SmAuSn [#186] was studied in r²SCAN, where its principal EFG component Vzz at the Au site equals 5.70 ×10²¹ V/m², its EFG asymmetry parameter η at the Au site equals 0.00, its abs(CQ) for Au equals 75.4 MHz and its highest Au NQR frequency equals 37.7 MHz. CaPt2Au4 [#139] was studied in r²SCAN, where its principal EFG component Vzz at the Pt site equals -12.1 ×10²¹ V/m² and its EFG asymmetry parameter η at the Pt site equals 0.00. BaSr2Al [#99] was studied in r²SCAN, where its principal EFG component Vzz at the Ba site equals -4.39 ×10²¹ V/m², its abs(CQ) for Ba equals 25.1 MHz, its highest Ba NQR frequency equals 12.5 MHz, its principal EFG component Vzz at the Al site equals -1.36 ×10²¹ V/m², its abs(CQ) for Al equals 4.81 MHz and its highest Al NQR frequency equals 1.44 MHz. Within r²SCAN, LaY2Ir [#62] is found to have a principal EFG component Vzz at the Ir site of 33.8 ×10²¹ V/m², an EFG asymmetry parameter η at the Ir site of 0.38, an abs(CQ) for Ir of 667 MHz and a highest Ir NQR frequency of 341 MHz. Within r2SCAN+rVV10, K2AuBr2Cl2 [#69] is found to have a principal EFG component Vzz at the Au site of 21.4 ×10²¹ V/m² and an EFG asymmetry parameter η at the Au site of 0.16. LaIr2Ga2 [P4/nmm] was studied in r²SCAN, where its principal EFG component Vzz at the La site equals 0.19 ×10²¹ V/m², its abs(CQ) for La equals 0.937 MHz and its highest La NQR frequency equals 0.201 MHz. Ti2NiPtAl2 [P-6m2] was studied in r²SCAN, where its principal EFG component Vzz at the Pt site equals 23.2 ×10²¹ V/m² and its EFG asymmetry parameter η at the Pt site equals 0.01. Sc6AuGa5 [#65] was studied in r²SCAN, where its principal EFG component Vzz at the Au site equals 1.02 ×10²¹ V/m², its EFG asymmetry parameter η at the Au site equals 0.89, its abs(CQ) for Au equals 13.4 MHz and its highest Au NQR frequency equals 7.56 MHz. Y3Au2Ga [P4/mmm] was studied in r²SCAN, where its principal EFG component Vzz at the Au site equals 1.71 ×10²¹ V/m², its EFG asymmetry parameter η at the Au site equals 0.00, its abs(CQ) for Au equals 22.6 MHz and its highest Au NQR frequency equals 11.3 MHz. La2IrPdSi4 [#38] was studied in r²SCAN, where its principal EFG component Vzz at the Ir site equals 3.40 ×10²¹ V/m², its EFG asymmetry parameter η at the Ir site equals 0.65, its abs(CQ) for Ir equals 67.0 MHz and its highest Ir NQR frequency equals 35.8 MHz. Mg2Pt5Au [#55] was studied in r²SCAN, where its principal EFG component Vzz at the Au site equals -12.4 ×10²¹ V/m² and its EFG asymmetry parameter η at the Au site equals 0.08. Within r²SCAN, Pd2PtGe [P4/mmm] is found to have a principal EFG component Vzz at the Pt site of -22.7 ×10²¹ V/m² and an EFG asymmetry parameter η at the Pt site of 0.00.